DFT results

Within LDA, PbSn$_2$Ti$_3$Zr$_3$ (P-62m, No. 189) is found to have a D(E) averaged from about 0.4 eV below to about 0.4 eV above E$_F$ of 0.826 states/eV per atom.

A neutral N vacancy (VN) in AgBa$_2$IrN (P4/mmm, No. 123) (30-atom cell, from the pure elements) was studied in r2SCAN, where its energy of formation equals 3.91 eV.

Within BEEF-vdW, the (110) surface of Hf3SiC (Cmcm) (13.0 Å film) is found to have a D(E) averaged from about 0.2 eV below to about 0.2 eV above E$_F$ of 0.595 states/eV per atom.

Ag$_3$Al$_4$(10-11) surface (R-3m, No. 166) (7.6 Å film) was studied in r2SCAN, where its electron work function equals 4.30 eV.

Within r2SCAN+D3(BJ)-ATM, SSe$_3$Y$_2$ (P1, No. 1) is found to have an alloy formation enthalpy from the C2/m parent compounds YS$_2$ and YSe$_2$ of 18.85 meV atom⁻¹.

Substitutional Hf (HfCo) in fcc cobalt metal (3.7% Hf) was studied in v2-sregTM, where its D(E) averaged from about 0.4 eV below to about 0.4 eV above E$_F$ equals 0.951 states/eV per atom, its electron spin polarization in an energy window around E$_F$ equals -66.81 %, its total magnetic moment per cell equals 43.3 Bohr magnetons and its largest local magnetic moment (spin contribution) equals 1.831 Bohr magnetons.

Within BEEF-vdW, CuPtSc(110) surface (I4mm, No. 107) (9.5 Å film) (remark: doubtful: it includes the strain energy of another functional's geometry) is found to have a surface formation energy of 1.17 J/m².

Within r2SCAN, a neutral La vacancy in NaLaSe2 (R-3m) (52-atom cell) is found to have a total magnetic moment per cell of 3 Bohr magnetons and a largest local magnetic moment (spin contribution) of 0.358 Bohr magnetons.

A substitutional Cu impurity at the Ni site (CuNi) (site 2 of 4) in Co$_3$Ni$_4$Pd (R3m, No. 160) (6.25% Cu) was studied in SOGGA, where its D(E) averaged from about 0.4 eV below to about 0.4 eV above E$_F$ equals 1.243 states/eV per atom, its electron spin polarization in an energy window around E$_F$ equals -62.69 %, its total magnetic moment per cell equals 30.39 Bohr magnetons and its largest local magnetic moment (spin contribution) equals 1.795 Bohr magnetons.

Hf$_2$Se$_3$(010) surface (P2$_1$/m, No. 11) (7.3 Å film) was studied in r2SCAN, where its D(E) averaged from about 0.2 eV below to about 0.2 eV above E$_F$ equals 0.348 states/eV per atom.

Within LDA, the (100) surface of ZrS (P4/nmm) (16.1 Å film) is found to have a D(E) averaged from about 0.2 eV below to about 0.2 eV above E$_F$ of 0.555 states/eV per atom.

A neutral Si-on-C antisite (SiC) in C$_2$SbSiTi$_4$ (P-6m2, No. 187) (32-atom cell, from the pure elements) was studied in LAK (remark: doubtful: it includes the strain energy of another functional's geometry), where its energy of formation equals 3.59 eV.

A neutral Te vacancy (VTe) (site 3 of 3) in SbSc$_5$Te$_5$ (P-1, No. 2) (33-atom cell) was studied in PBEsol, where its D(E) averaged from about 0.4 eV below to about 0.4 eV above E$_F$ equals 0.497 states/eV per atom.

As$_2$CaPd (Cmcm, No. 63) was studied in PET-OMat-S (machine-learned potential), where its compression modulus equals 79 GPa.

Au$_5$InY$_4$ (P4/mmm, No. 123) was studied in r2SCAN, where its D(E) averaged from about 0.4 eV below to about 0.4 eV above E$_F$ equals 0.540 states/eV per atom.

CuFeCoGe2 (P2/c) was studied in HSEsol, where its D(E) averaged from about 0.4 eV below to about 0.4 eV above E$_F$ equals 0.281 states/eV per atom.

Within LDA, CoNb$_6$Rh (Pm-3, No. 200) is found to have a volume per atom of 16.0 Å³/atom.

AgB$_2$S$_6$Sr$_2$ (C2/m, No. 12) was studied in PBEsol, where its volume per atom equals 20.8 Å³/atom.

Within r2SCAN+SOC, InSnSr$_2$(100) surface (P2$_1$/m, No. 11) (12.5 Å film) (remark: doubtful: it includes the strain energy of another functional's geometry) is found to have a surface formation energy of 0.72 J/m².

Within WC, neutral O in an interstitial position ($\mathrm{O_{i}}$) in AlCo$_3$Ga$_2$ (P4/mmm, No. 123) (24-atom cell) is found to have a D(E) averaged from about 0.4 eV below to about 0.4 eV above E$_F$ of 0.583 states/eV per atom.

BiInSn (F-43m, No. 216) was studied in PET-OMat-S (machine-learned potential), where its volume per atom equals 35.0 Å³/atom.

Within MS-B86bl, Cs2BaZn2S4 (C2/m) (remark: doubtful: it includes the strain energy of another functional's geometry) is found to have a ΔH$_f$ of -1.21 eV atom⁻¹.

A substitutional Y impurity at the Ba site (YBa) in BaSi$_2$ (barium silicide) (P4$_3$32, No. 212) (1 in 8) was studied in PBEsol, where its computed highest occupied to lowest unoccupied eigenvalue gap equals 0.000 eV.

Within r2SCAN, a neutral Pd-on-Se antisite (PdSe) (3-fold site) in a sheet of Pd$_2$Se$_3$ (20-atom cell) is found to have a CBM depth below vacuum of 4.67 eV.